Computed values

Within r²SCAN, ordered InP0.875As0.125 (Pmmm) is found to have a lattice constant a of 3.893 Å, a lattice constant b of 7.772 Å and a lattice constant c of 11.12 Å.
LaYC4 (P4/nmm) was studied in r²SCAN, where its lattice constant a equals 3.831 Å, its lattice constant c equals 12.74 Å, its density equals 4.897 g/cm³, its mean distance to the nearest neighbour equals 1.706 Å and its mean distance from La to its 10 nearest neighbours equals 2.757 Å.
Within r²SCAN, gallium at the lead position (GaPb) in CsAgPbF6 (P312) (with 25% gallium) is found to have a lattice constant a of 5.999 Å, a lattice constant c of 6.217 Å, a mean distance from the doped site to its 6 nearest neighbours of 1.904 Å and a change in volume per atom of -4.764 %.
Within r²SCAN, hafnium at the cadmium position (HfCd) in NaCl-type CdSe (with 6.25% hafnium) is found to have a lattice constant a of 5.699 Å, a mean distance from the doped site to its 6 nearest neighbours of 2.707 Å and a change in volume per atom of 0.736 %.
Within r²SCAN, indium at the mercury position (InHg) in Na3HgF6 (R3) (site fraction 1/4) is found to have a lattice constant a of 5.713 Å, a lattice constant c of 15.02 Å, a mean distance from the doped site to its 6 nearest neighbours of 2.089 Å and a change in volume per atom of -0.795 %.
Nickel at the platinum position (NiPt) in RhPtAg (P4/nmm) (with 12.5% nickel) was studied in r²SCAN, where its lattice constant a equals 2.748 Å, its lattice constant c equals 12.04 Å, its mean distance from the doped site to its 12 nearest neighbours equals 2.761 Å and its change in volume per atom equals -1.093 %.
Within r²SCAN, gallium at the indium position (GaIn) (next to 3 P and 1 Sb) in In4P2AsSb (P3m1) (site fraction 1/16) is found to have a lattice constant a of 4.295 Å, a lattice constant c of 14.18 Å, a mean distance from the doped site to its 4 nearest neighbours of 2.531 Å and a change in volume per atom of -1.283 %.
Hf2Zr2S5Se3 (P3m1) was studied in r²SCAN+D3(BJ), where its lattice constant a equals 3.693 Å and its lattice constant c equals 23.96 Å.
Niobium at the titanium position (NbTi) in Zr5Ti2N7 (I4/mmm) (with 25% niobium) was studied in r²SCAN, where its lattice constant a equals 3.191 Å, its lattice constant c equals 31.62 Å, its mean distance from the doped site to its 6 nearest neighbours equals 2.261 Å and its change in volume per atom equals 0.560 %.
Rhenium at the scandium position (ReSc) in 2H-ScCuO2 (with 12.5% rhenium) was studied in r²SCAN, where its lattice constant a equals 3.204 Å, its lattice constant c equals 11.46 Å, its mean distance from the doped site to its 6 nearest neighbours equals 2.115 Å and its change in volume per atom equals -0.681 %.
Within r²SCAN, In substituting for V in Rb2VCl5Br (I4mm) (1 in 4) is found to have a lattice constant a of 7.136 Å, a lattice constant c of 10.17 Å, a mean distance from the doped site to its 6 nearest neighbours of 2.554 Å and a change in volume per atom of 2.255 %.
Within r²SCAN, molybdenum at the magnesium position (MoMg) in ilmenite-type MgGeO3 (R-3) (site fraction 1/8) is found to have a lattice constant a of 4.968 Å, a lattice constant c of 13.88 Å, a mean distance from the doped site to its 6 nearest neighbours of 2.146 Å and a change in volume per atom of 2.006 %.